Computed values

SrTaN2 (R-3m), on the lattice of CaTaN2; BEEF-vdW; calculated bandgap 0.00 eV
Rh3CuGa2 (P-3m1); GGA-PBEsol; lowest optical phonon frequency at Γ (imaginary shown as negative) 131.8 cm-1